Simulation summary

LDA predicts that Ta₂NbWO₈ in Pmmm has a formation energy of -2.93 eV per atom.

GGA-PBEsol gives rocksalt titanium(IV) carbide in Fm3̄m a formation energy of -0.91 eV per atom. When it is measured, the formation enthalpy is -184.6 kJ/mol.

GGA-PBEsol predicts that LaRu₂P₂ in I4/mmm has a formation energy of -1.09 eV per atom.

vdW-DF-cx predicts that orthorhombic TaNi₃ (remark: doubtful: it includes the strain energy of another functional's geometry) has a formation energy of -0.39 eV per atom.

PW91 gives a 2D sheet of MnBi₂Se₂Te₂ in R3̄m (1L) (remark: doubtful: it includes the strain energy of another functional's geometry) a formation energy of -0.27 eV per atom.

r2SCAN+D3(BJ)-ATM gives Li₃Al₂GaO₆ in C2/m a formation energy of -2.74 eV per atom.

GGA-PBE gives Bi₂Sb₂SeTe₅ in Cm (remark: doubtful: it includes the strain energy of another functional's geometry) a formation energy of -0.16 eV per atom.

PBE+D3(BJ) predicts that Sn₂STe₃ in P2/m has a formation energy of -0.19 eV per atom.

GGA-PBE gives HfZrTiCN₂ in Amm2 a formation energy of -1.48 eV per atom.

PET-OMat-S (machine-learned potential) gives Na4ScNbN4 in P2/m a formation energy of -0.56 eV per atom.

GGA-PBE gives In₆Al₅GaP₁₀As₂ in P1 a formation energy of -0.38 eV per atom.

vdW-DF-cx predicts that LaYAg₂W₄O₁₆ in C2 has a formation energy of -2.44 eV per atom.

SCAN predicts that SnBi2SeS2 in Immm (remark: doubtful: it includes the strain energy of another functional's geometry) has a formation energy of -0.13 eV per atom.

GGA-PBEsol predicts that La2AuCuSe4 in Pma2 has a formation energy of -1.30 eV per atom.

GGA-PBEsol gives HfZrTiN₃ in P3m1 a formation energy of -1.93 eV per atom.

PBE+D4 gives CdMg₃ZnO₅ in Cm (remark: doubtful: it includes the strain energy of another functional's geometry) a formation energy of -2.15 eV per atom.

GGA-PBEsol gives GaInO₃ in Cm (remark: doubtful: it includes the strain energy of another functional's geometry) a formation energy of -1.68 eV per atom.

MACE-MPA-0 (machine-learned potential) gives MgCdTe₂ in I4̄2d a formation energy of -0.69 eV per atom.

PET-MAD-S 1.6 (machine-learned potential) predicts that TiMoN₂ in P3̄m1 has a formation energy of -1.15 eV per atom.

MACE-MPA-0+D3(BJ) (machine-learned potential) predicts that a 2D sheet of InGa₅Te₅Se in Cm (1L) has a formation energy of -0.26 eV per atom.

BLYP predicts that La₄AgAuCu₂Se₈ in P2 (remark: doubtful: it includes the strain energy of another functional's geometry) has a formation energy of -1.27 eV per atom.

GGA-PBEsol predicts that rhombohedral GaLaO3 in R-3c has a formation energy of -2.77 eV per atom.

GGA-PBE predicts that NdMn6Si3Ge3 in P3m1 has a formation energy of -0.32 eV per atom.

LDA gives a 2D sheet of gallium germanium telluride in R3̄m (1L) (remark: doubtful: it includes the strain energy of another functional's geometry) a formation energy of -0.17 eV per atom.